intermetallic TaMnRh6 (P4/mmm, #123) by SevenNet-l3i5 (machine-learned potential) -> K_0 224 GPa
TaW2N3 (tantalum tungsten nitride) (R32, #155) by PET-MAD-S 1.6 (machine-learned potential) -> K_0 312 GPa
SnTeSe4 (C2/m) by rev-vdW-DF2 -> K_0 31 GPa
K2NiH4 (potassium nickel hydride) (I4/mmm, #139), on the lattice of Rb2NiH4 by DFT-r2SCAN -> K_0 9 GPa
Nb2Rh2AlSb (niobium rhodium aluminum antimonide) (I-42d, #122) by DFT-PBEsol -> K_0 174 GPa
intermetallic PtNi3Cu2 (P-3m1, #164) by DFT-r2SCAN -> K_0 202 GPa
intermetallic Hf3Zr3PtLi (R3, #146) by DFT-PBEsol -> K_0 111 GPa
Fe3Rh2 (P4/mmm) by MACE-MPA-0 (machine-learned potential) -> K_0 199 GPa
intermetallic Nb8Mo (I4/mmm, #139) by DFT-r2SCAN -> K_0 184 GPa
intermetallic Ta2PtAl3 (R-3m, #166) by EAM (force field) (remark: doubtful: it relaxed to a cell whose proportions differ from the given one's by over 8%) -> K_0 133 GPa
intermetallic Ca3Ag2Sn (P4/mmm, #123), on the lattice of Ca3Ag2Ga by HISS -> K_0 43 GPa
intermetallic MnAu2Al (Pmmm, #47) by DFT-PBEsol -> K_0 142 GPa
Ba2SrPbTe4 (P2/m), on the lattice of Ba2SrCaTe4 by PET-OMat-S (machine-learned potential) -> K_0 33 GPa
SnRb2Se2O8 (R-3m, #166) by DFT-PBEsol -> K_0 40 GPa
TaW6Cu (P4/mmm) by SevenNet-0 (machine-learned potential) -> K_0 283 GPa
NiH3 (nickel hydride) (Pm-3m, #221) by DFT-r2SCAN -> K_0 195 GPa
Nb3VO6 (niobium vanadium oxide) (P6322, #182) by MACE-MPA-0 (machine-learned potential) -> K_0 148 GPa
BaSrAgSb (barium strontium silver antimonide) (F-43m, #216) by PET-MAD-S 1.6 (machine-learned potential) -> K_0 33 GPa
Al2GaIn5N4As4 (Pm, #6) by PET-MAD-S 1.6 (machine-learned potential) -> K_0 88 GPa
C6H6INO (P21, #4) by HSE06+D3(BJ) -> K_0 12 GPa
intermetallic SrCo2Ga5 (Immm, #71) by DFT-r2SCAN -> K_0 63 GPa
C7H5N3S6 (P-1, #2) by rVV10 -> K_0 16 GPa
MnZr3O (manganese zirconium oxide) (Cmcm, #63) by PET-MAD-S 1.6 (machine-learned potential) -> K_0 143 GPa
WNi7 (I4/mmm) by EAM (force field) -> K_0 196 GPa